gaseous ZnPh, name: phenylzinc / binary-encounter-Bethe (BEB) theory on Hartree-Fock orbitals with an ωB97M-V threshold (remark: not checked against measurements) / maximum total electron ionization cross section σ_max 15.6 Å² / incident electron energy at maximum ionization cross section 72 eV
gaseous IrOCl3, name: trichlorooxoiridium / binary-encounter-Bethe (BEB) theory on Hartree-Fock orbitals with an ωB97M-V threshold (remark: not checked against measurements; Hartree-Fock's electronic state may differ from DFT's) / maximum total electron ionization cross section σ_max 14.4 Å² / incident electron energy at maximum ionization cross section 79 eV
gaseous Ir(allyl)(CO)3, name: (allyl)tricarbonyliridium / binary-encounter-Bethe (BEB) theory on Hartree-Fock orbitals with an ωB97M-V threshold (remark: not checked against measurements; Hartree-Fock's electronic state may differ from DFT's) / maximum total electron ionization cross section σ_max 19.9 Å² / incident electron energy at maximum ionization cross section 84 eV
gaseous Mo(CO)4(NMe3), name: tetracarbonyl(trimethylamine)molybdenum / binary-encounter-Bethe (BEB) theory on Hartree-Fock orbitals with an ωB97M-V threshold (remark: not checked against measurements; Hartree-Fock's electronic state may differ from DFT's) / maximum total electron ionization cross section σ_max 26.2 Å² / incident electron energy at maximum ionization cross section 84 eV
gaseous RhMe, name: methylrhodium / binary-encounter-Bethe (BEB) theory on Hartree-Fock orbitals with an ωB97M-V threshold (remark: not checked against measurements; Hartree-Fock's electronic state may differ from DFT's; a ground state's spin is unsure) / maximum total electron ionization cross section σ_max 9.36 Å² / incident electron energy at maximum ionization cross section 72 eV
gaseous RuOBr4, name: tetrabromooxoruthenium / binary-encounter-Bethe (BEB) theory on Hartree-Fock orbitals with an ωB97M-V threshold (remark: not checked against measurements; Hartree-Fock's electronic state may differ from DFT's) / maximum total electron ionization cross section σ_max 19.8 Å² / incident electron energy at maximum ionization cross section 70 eV
gaseous GeH3(NiPr2), name: (diisopropylamino)germane / binary-encounter-Bethe (BEB) theory on Hartree-Fock orbitals with an ωB97M-V threshold (remark: not checked against measurements) / maximum total electron ionization cross section σ_max 22.4 Å² / incident electron energy at maximum ionization cross section 73 eV
gaseous PbMe2, name: dimethyllead / binary-encounter-Bethe (BEB) theory on Hartree-Fock orbitals with an ωB97M-V threshold (remark: not checked against measurements; too low, as an outer core shell is left out) / maximum total electron ionization cross section σ_max 10.9 Å² / incident electron energy at maximum ionization cross section 60 eV
gaseous TiCp(OMe), name: (cyclopentadienyl)(methoxo)titanium / binary-encounter-Bethe (BEB) theory on Hartree-Fock orbitals with an ωB97M-V threshold (remark: not checked against measurements; Hartree-Fock's electronic state may differ from DFT's) / maximum total electron ionization cross section σ_max 19.0 Å² / incident electron energy at maximum ionization cross section 76 eV
gaseous CH2F, name: fluoromethyl radical / binary-encounter-Bethe (BEB) theory on Hartree-Fock orbitals with an ωB97M-V threshold / maximum total electron ionization cross section σ_max 3.50 Å²
gaseous TiF2(NMe2)2, name: bis(dimethylamido)difluorotitanium / binary-encounter-Bethe (BEB) theory on Hartree-Fock orbitals with an ωB97M-V threshold (remark: not checked against measurements; Hartree-Fock's electronic state may differ from DFT's) / maximum total electron ionization cross section σ_max 19.3 Å² / incident electron energy at maximum ionization cross section 87 eV
gaseous B(SH)2, name: bis(sulfanyl)boron / binary-encounter-Bethe (BEB) theory on Hartree-Fock orbitals with an ωB97M-V threshold (remark: not checked against measurements) / maximum total electron ionization cross section σ_max 9.80 Å² / incident electron energy at maximum ionization cross section 62 eV
gaseous HfCp2(NH2), name: amidobis(cyclopentadienyl)hafnium / binary-encounter-Bethe (BEB) theory on Hartree-Fock orbitals with an ωB97M-V threshold (remark: not checked against measurements; Hartree-Fock's electronic state may differ from DFT's) / maximum total electron ionization cross section σ_max 29.4 Å² / incident electron energy at maximum ionization cross section 71 eV
gaseous Ti(SiCl3)Cl3, name: trichloro(trichlorosilyl)titanium / binary-encounter-Bethe (BEB) theory on Hartree-Fock orbitals with an ωB97M-V threshold (remark: not checked against measurements; Hartree-Fock's electronic state may differ from DFT's) / maximum total electron ionization cross section σ_max 22.7 Å² / incident electron energy at maximum ionization cross section 73 eV
gaseous SiH(SH), name: hydrido(sulfanyl)silicon / binary-encounter-Bethe (BEB) theory on Hartree-Fock orbitals with an ωB97M-V threshold (remark: not checked against measurements) / maximum total electron ionization cross section σ_max 8.17 Å² / incident electron energy at maximum ionization cross section 56 eV
gaseous BCl3(NCMe), name: (acetonitrile)trichloroboron / binary-encounter-Bethe (BEB) theory on Hartree-Fock orbitals with an ωB97M-V threshold (remark: not checked against measurements) / maximum total electron ionization cross section σ_max 17.1 Å² / incident electron energy at maximum ionization cross section 72 eV